Calculated properties

r²SCAN+rVV10 gives RbLiO in Cmce a density ρ of 3.77 g cm⁻³, a formation energy with respect to competing phases of -5 meV/atom and an E_coh of 3.34 eV/atom.